DFT results

a free-standing (-111) film of 6 cation layers cut from monoclinic (P21/c) ZrO2, bare, doped with 1 Be for Zr and 1 O vacancy per 44 Å² cell, dopants in the outermost cation layer / r2SCAN+rVV10 (remark: not checked against measurements) / incorporation energy per Be dopant from wurtzite BeO, with monoclinic ZrO2 as by-product: 1.117 eV per Be / Δ(E_vac,near − E_vac,far) on doping (faces near to and far from the dopants): 0.25 eV